{"compound": "alpha-GeTe", "space_group": "R3m", "system": "Fe on Ge's site", "method": "DD-RSH-CAM", "nearest-neighbor Fe-Te distance (charge state 0) [Å]": 2.83, "displacement of Fe from the lattice site in charge state 0 [Å]": 0.08}
{"compound": "NH3 adsorbed on diamond(111), with one H on each top C atom", "system": "coverage 1.14 per nm², intact", "method": "rev-vdW-DF2//r2SCAN+rVV10", "remark": "not checked against measurements", "E_ad (negative values indicate attraction to the surface) [eV]": -0.12}
{"compound": "low-density amorphous InGaZnO4 (5.24 g/cm³)", "system": "In atom (with a share of the trapped electrons; neighbours O at 2.11, 2.15 and 2.18 Å; nearest metal Zn at 2.60 Å; 2.73 Å from the defect) at interstitial H (charge -1; as a hydroxyl; nearest metals Ga at 2.5 Å, Zn at 2.5 Å, In at 2.7 Å, Zn at 3.0 Å and In at 3.1 Å)", "method": "LAK on r2SCAN geometries", "remark": "such values missed their lab check, which had only other elements; a learned potential made the glass; it may ionize in a larger cell; metals trap two of the electrons, and in HSE06 such forms are almost never as stable as charge +1; includes a lasting rearrangement of the glass; the sign means little, as η is near 1", "¹¹⁵In C_Q [MHz]": 299, "quadrupolar asymmetry": 0.98}
{"compound": "dititanium nitride", "space_group": "P4_2/mnm, No. 136", "system": "substitutional nickel on the nitrogen site, Δμ_i ≤ 0 and vacancy E_f ≥ 0 as the only bounds on the rich limits, no limits from other compounds", "method": "optB86b-vdW on r2SCAN geometries", "remark": "not checked against measurements", "defect formation energy of dissolved Ni, Ti-rich chemical potentials, bulk Ni reference [eV]": 1.91, "defect formation energy of dissolved Ni, N-rich chemical potentials, bulk Ni reference [eV]": 6.26}
{"compound": "freestanding (011)-oriented monoclinic HfO2 (P21/c) thin film with a thickness of 8 cation layers", "system": "37 Å² surface cell, 3 NH3 added to each of the top and bottom faces", "method": "r2SCAN+rVV10", "remark": "not checked against measurements", "surface energy γ (mean of both faces, relative to the crystal and free NH3 at 0 K) [J/m^2]": 0.3, "energy with respect to the bulk monoclinic (P21/c) phase and isolated NH3 at 0 K [meV per cation]": 99.3, "E_ads per NH3 on the clean slab (negative if exothermic) [eV]": -1.274}
{"compound": "reaction step from MoF6* and AlH3* to MoF5* and AlH3F* on the Mo(110) facet", "method": "harmonic transition-state theory on rev-vdW-DF2", "remark": "this method missed its lab check on barriers; an adsorbed state has a lower form, perhaps behind a barrier; only an estimate, as no saddle converged; a reactant or product has no intact minimum; further bonds break past the saddle", "log10 k_fwd (s⁻¹ per site, unit coverages) at 200 °C": -2.5, "log10 k_fwd (s⁻¹ per site, unit coverages) at 300 °C": 0.1, "log10 k_fwd (s⁻¹ per site, unit coverages) at 400 °C": 2.0}
{"compound": "thermal ALD of Ir on Ir(111) from Ir(CH2CHCHCH2)Cp, then chd", "system": "doses: 10 Pa for 2 s then 100 Pa for 10 s, with 5 s purges, chd: 1,3-cyclohexadiene", "method": "a mean-field microkinetic model on rev-vdW-DF2 (worse than guessing on published processes)", "remark": "this model missed its lab check; the model has no sink for the precursor's carbon, so any that stays limits growth; self-limited growth, with solid C favoured; may be a numerical spike", "net growth per cycle (GPC) of Ir at 300 °C [atoms/nm²]": 0.27}
{"compound": "chlorine substituting for oxygen in amorphous indium gallium zinc oxide (In:Ga:Zn = 5:1:3)", "system": "on O site, pre-defect bond distances 1.88 Å to Ga and 2.16/2.18/2.23 Å to In", "method": "DFT-r2SCAN", "remark": "a learned potential made the glass; not checked against measurements; one site in one model", "ΔE_rxn of O vacancy filling (½Cl2 reference, charge 0 → +1, E_F = E_C, negative when favored) [eV]": -1.19, "ΔE_rxn of O vacancy filling (½Cl2 reference, charge +2 → +1, E_F = E_C, negative when favored) [eV]": 0.00}
{"compound": "HCOO adlayer on the Cu(111) surface", "system": "surface cell area 0.9 nm²", "method": "rev-vdW-DF2", "electron work function at a surface coverage of 4.4 nm⁻² [eV]": 4.61, "Bader net charge per adsorbed species (mean) at 4.4/nm² [e]": -0.61, "electron work function at a surface coverage of 5.5 nm⁻² [eV]": 4.46, "Bader net charge per adsorbed species (mean) at 5.5/nm² [e]": -0.60, "electron work function at a surface coverage of 6.7 nm⁻² [eV]": 4.49, "Bader net charge per adsorbed species (mean) at 6.7/nm² [e]": -0.59}
{"compound": "interstitial H in amorphous In-Ga-Zn oxide (In:Ga:Zn = 2:1:3)", "system": "162-atom sample no. 7", "method": "DD-PBE0 + transition-state theory with r2SCAN prefactors", "remark": "a learned potential made the glass; the activation energy is too high, to judge by measurements", "E_a(D) of the defect (q = +1, 100–400 °C) [eV]": 1.25, "lg(D_0 / cm² s⁻¹), charge state +1, Arrhenius fit over 100–400 °C": -1.4}
{"compound": "a-In-Ga-O (cation ratio In:Ga = 2:1)", "system": "O atom (of a hydroxyl; neighbours Ga at 1.94 Å (which has 5 O), In at 2.33 Å (6 O), In at 2.62 Å (4 O); H at 1.012 Å; 1.01 Å from the defect) at interstitial H (charge -1; as a hydroxyl; nearest metals Ga at 2.4 Å, In at 2.5 Å, Ga at 2.6 Å, In at 2.6 Å and In at 2.7 Å)", "method": "DFT-r2SCAN", "remark": "such values missed their lab check; a learned potential made the glass; metals trap two of the electrons, and in HSE06 such forms are almost never as stable as charge +1", "¹⁷O QCC (C_Q) [MHz]": 4.66, "quadrupolar asymmetry": 0.34}
{"compound": "amorphous InGaZnO_x (In/Ga/Zn molar ratio 3/1/2)", "system": "O atom (bonded to 3 In and 1 Zn; 2.86 Å from the defect) at interstitial H (charge -1; as a hydroxyl; nearest metals Zn at 2.4 Å, Zn at 2.4 Å, In at 2.6 Å, In at 2.7 Å and In at 2.9 Å)", "method": "DFT-r2SCAN", "remark": "not checked against measurements; a learned potential made the glass; the structure isn't a minimum in HSE06; it may ionize in a larger cell; metals trap two of the electrons, and in HSE06 such forms are almost never as stable as charge +1; includes a lasting rearrangement of the glass; without the cell's charged background, about 0.2 eV higher per unit of positive charge; with the core hole its sign may differ", "initial-state oxygen 1s core-electron binding energy minus its mean value in the film without defects [eV]": 0.07, "initial-state oxygen 1s core-electron binding energy minus that of the same atom without the defect [eV]": -0.33}